MoTe2, two-dimensional structure, two layers, parallel, Te over Te by HSE06 hybrid DFT → computed bandgap energy 1.55 eV
SrNaInHg (space group P4/nmm), 1 + 1 superlattice by r2SCAN+SOC → computed bandgap energy 0.00 eV
FeWSi2 (space group Amm2) by DFT (PBEsol) → computed bandgap energy 0.00 eV
WSiGe (space group P4/mmm), 1 + 1 superlattice by DFT (PBEsol) → computed bandgap energy 0.00 eV
Sb2SeTe2, two-dimensional structure, two layers, turned 180°, Te over Se by HSE06@PBE → computed bandgap energy 0.68 eV
In2AlGaSb4 (space group Pm), 1 + 1 superlattice by r2SCAN meta-GGA → computed bandgap energy 0.17 eV
SnSe2, sheet by HSE06@PBE → computed bandgap energy 1.46 eV
MgSn2I6 (space group P-31m) by PBEsol+D3(BJ) → computed bandgap energy 1.12 eV